Computed values

Crystal; Case; Method; Remark; O 1s binding energy shift in the initial-state approximation, relative to the O mean in the pristine film [eV]; Initial-state O 1s core-level shift (CLS) from the same atom's binding energy in the pristine structure [eV]
amorphous InGaZnO4 (cooled at 270 K/ps); "O atom (bonded to 1 In, 1 Ga and 2 Zn; 3.17 Å from the defect) at an O vacancy holding one H (charge +1; as H on metal; the missing O was bonded to 1 In, 1 Ga and 2 Zn; nearest metals Ga at 1.9 Å, Zn at 2.0 Å, In at 2.1 Å, Zn at 2.6 Å and Ga at 3.5 Å)"; DFT-r2SCAN; "not checked against measurements; a learned potential made the glass; without the cell's charged background, about 0.2 eV higher per unit of positive charge; with the core hole its sign may differ"; -0.03; 0.08